DFT results

According to optB86b-vdW on r²SCAN geometries, Ag diffusion by exchange with a vacancy in cubic AlNi in #221 (on the Ni sublattice, in a pair with one Ni vacancy) (remark: the same calculation in r2SCAN missed its lab check; an upper bound) has a Q at fixed vacancy concentration of 2.41 eV. At the optB86b-vdW on r²SCAN geometries level, Pd diffusion by exchange with a vacancy in cubic AlRu in #221 (on the Ru sublattice, in a pair with one Ru vacancy) (remark: the same calculation in r2SCAN missed its lab check) shows a Q at fixed vacancy concentration of 2.15 eV. According to RPBE on r²SCAN geometries, Cu diffusion by exchange with a vacancy in hexagonal WC in #187 (on the C sublattice, in a pair with one C vacancy) (remark: the same calculation in r2SCAN missed its lab check) has a Q at fixed vacancy concentration of 2.17 eV. At the RPBE on r²SCAN geometries level, Mo migration by the vacancy mechanism in ZrN in Fm-3m (on Zr's site, paired with a vacancy of Zr) (remark: the same calculation in r2SCAN missed its lab check) shows a Q at fixed vacancy concentration of 3.51 eV. At the optB86b-vdW on r²SCAN geometries level, Sn diffusion by exchange with a vacancy in tetragonal Ti$_{2}$N in #136 (on the Ti sublattice, in a pair with one Ti vacancy) (remark: the same calculation in r2SCAN missed its lab check) shows a Q at fixed vacancy concentration of 0.85 eV. According to optB86b-vdW on r²SCAN geometries, W migration by the vacancy mechanism in Nb4N3 in I4/mmm (on Nb's site, paired with a vacancy of Nb) (remark: the same calculation in r2SCAN missed its lab check) has a Q at fixed vacancy concentration of 3.52 eV. At the RPBE on r²SCAN geometries level, Si diffusion by exchange with a vacancy in hexagonal TiB$_{2}$ in #191 (on the Ti sublattice, in a pair with one Ti vacancy) (remark: the same calculation in r2SCAN missed its lab check; may not be converged with the cell's size; an upper bound) shows a Q at fixed vacancy concentration of 3.89 eV. At the optB86b-vdW on r²SCAN geometries level, Ag diffusion by exchange with a vacancy in hexagonal Ti$_{5}$Si$_{3}$ in #193 (on the Ti sublattice, in a pair with one Ti vacancy) (remark: the same calculation in r2SCAN missed its lab check) shows a Q at fixed vacancy concentration of 2.47 eV. According to optB86b-vdW on r²SCAN geometries, Mg diffusion by exchange with a vacancy in tetragonal Al$_{3}$Ti in #139 (on the Al sublattice, in a pair with one Al vacancy) (remark: the same calculation in r2SCAN missed its lab check; an upper bound) has a Q at fixed vacancy concentration of 0.72 eV. According to optB86b-vdW on r²SCAN geometries, Ru diffusion by exchange with a vacancy in orthorhombic MoN in #62 (substituting for Mo, with an Mo vacancy partner, cell setting b < c < a) (remark: the same calculation in r2SCAN missed its lab check; the perfect host can distort, which makes this less sure; a lower path may be missing) has a Q at fixed vacancy concentration of 2.72 eV. According to optB86b-vdW on r²SCAN geometries, Co diffusion by exchange with a vacancy in hexagonal MoP in #187 (on the P sublattice, in a pair with one P vacancy) (remark: the same calculation in r2SCAN missed its lab check; an upper bound) has a Q at fixed vacancy concentration of 1.82 eV. At the r2SCAN level, Mo diffusion by exchange with a vacancy in cubic TiN in #225 (on the Ti sublattice, in a pair with one Ti vacancy) (remark: this method missed its lab check) shows a Q at fixed vacancy concentration of 4.09 eV. At the RPBE on r²SCAN geometries level, Ti diffusion by exchange with a vacancy in tetragonal Al$_{2}$Cu in #140 (on the Al sublattice, in a pair with one Al vacancy) (remark: the same calculation in r2SCAN missed its lab check) shows a Q at fixed vacancy concentration of 0.60 eV. At the RPBE on r²SCAN geometries level, La diffusion by exchange with a vacancy in tetragonal WSi$_{2}$ in #139 (on the Si sublattice, in a pair with one Si vacancy) (remark: the same calculation in r2SCAN missed its lab check; may not be converged with the cell's size; an upper bound) shows a Q at fixed vacancy concentration of -0.44 eV. According to RPBE on r²SCAN geometries, Li diffusion by exchange with a vacancy in cubic TaC in #225 (on the Ta sublattice, in a pair with one Ta vacancy) (remark: the same calculation in r2SCAN missed its lab check; the lowest pair isn't fully relaxed; may not be converged with the cell's size) has a Q at fixed vacancy concentration of 4.75 eV. At the RPBE on r²SCAN geometries level, Ag migration by the vacancy mechanism in TaSi2 in P6222 (on Si's site, paired with a vacancy of Si) (remark: the same calculation in r2SCAN missed its lab check) shows a Q at fixed vacancy concentration of 0.81 eV.